First-principles data

- scandium monoxide (ScO) [Pmmn]: DFT-r2SCAN r2SCAN electron-phonon resistivity at 300 K in the lowest-resistivity direction, including any SOC correction 24.88 uOhm cm
- ZnPd5S [P4/mmm]: linear response in r²SCAN electron-phonon coupling parameter λ_el-ph 0.31
- Na2Ti3O7-type lithium trititanate: DFT-r2SCAN ρ 3.43 g/cm^3, energy above the convex hull of competing phases 20 meV atom⁻¹, cohesive energy E_c 6.17 eV per atom
- CaRu6P4 [P-6m2]: DFT-r2SCAN mean atomic volume 13.9 Å3/atom
- Zr4InC2 [Cmcm], (130) surface: DFT-r2SCAN electron work function 3.67 eV
- Ni2Se [P4/nmm]: DFT-r2SCAN ρ 8.40 g/cm^3, energy above the convex hull of competing phases 240 meV atom⁻¹, cohesive energy E_c 3.93 eV per atom, D(E_F) 0.85 per eV per atom
- Sc2RuIr [Fm-3m], (111) surface: DFT-r2SCAN surface energy per unit area 2.28 J m⁻²
- SnAl2Te [I-42d]: DFT-HSE06 maximum directional lattice thermal conductivity κ_lat at T = 300 K (BTE with HSE06 force constants) 19.06 W/(m·K)